{"compound": "ordered Cd₀.₂Zn₀.₈O", "space_group": "#36", "method": "r2SCAN, of the electrons alone, at long wavelengths", "birefringence magnitude": 0.011, "RI": 2.197}